DFT results

crystal & space group & case & functional & near-Fermi-level density of states (DOS, window half-width ≈ 0.4 eV) [states/eV per atom] \\
\hline
Ti2TaB6 & P-31m & point defect V_{Ta}^×, supercell of 54 atoms & PBEsol & 0.167 \\